Within r²SCAN with HSE06 band edges, the point defect Ba_Cs in NH4CsF2 (Pnma, no. 62) (reservoirs: phases into which the host would decompose) is found to have a charge-state +1 formation energy (E_F at the VB maximum) of -3.91 eV, a charge-state 0 formation energy (E_F at the VB maximum) of 3.69 eV and a charge-state -1 formation energy (E_F at the VB maximum) of 11.76 eV.

Within r2SCAN meta-GGA, Pt5Ni3(104) (P4/mmm, no. 123) (Pt5Ni3-terminated, with Pt5Ni3 beneath) is found to have a mean tensile surface stress (τ_11 + τ_22)/2 of 3.0 N/m.

Within r2SCAN meta-GGA, the (101) surface of LaAu2GaSn (P4/nmm) (ending in AuGa over Au) is found to have a work function of 4.50 eV.

Within r²SCAN with HSE06 band edges, the point defect V_O in Hf3CeO8 (P-1, no. 2) (2i, frac. coords. 0.07 0.98 0.62, growth conditions minimizing the defect's E_form) (remark: further charges may be stable) is found to have a charge-state +2 formation energy (E_F at the VB maximum) of -4.79 eV and a charge-state +1 formation energy (E_F at the VB maximum) of -2.07 eV.

Within r²SCAN+rVV10 with HSE06 band edges, the point defect V_In in In2MoO10Te2 (P2_1/c, no. 14) (Wyck. 4e, frac. coords 0.18 0.74 0.13, defect's lowest-energy growth limit) is found to have a defect formation energy at mid-gap of 2.93 eV.

Within HSE06 hybrid DFT, CdC6O4Cl2·3H2O(011) (C2/c, no. 15) (terminated by O (out of OH), with H (out of OH) and Cl beneath, from the bulk band edges) is found to have a conduction band minimum below the vacuum level of 4.91 eV.

Within r²SCAN+rVV10 with HSE06 band edges, the point defect Si_B in Bi3B5O12 (Pnma, no. 62) (crystallographic site 4c, frac. coords. [0.2, 0.25, 0.99]) is found to have a ZPL energy for hole capture by the 0 charge state of 3.70 eV, a reorganization energy for hole capture by the q = 0 defect of 1.57 eV, a mean phonon energy ħω for hole capture at q = 0 of 52 meV, a lower bound on the Huang–Rhys factor S for hole capture in charge state 0 of 30.4, a crossing-point barrier for nonradiative multiphonon hole capture by the center in charge state 0 of 0.73 eV and a PL peak position for radiative hole capture by the 0 charge state of 2.13 eV.

The (0001) surface of BaMg2Bi2 (P-3m1) (ending in Mg over Bi, from the bulk band edges) was studied in HSE06 hybrid DFT, where its conduction band minimum below the vacuum level equals 2.92 eV.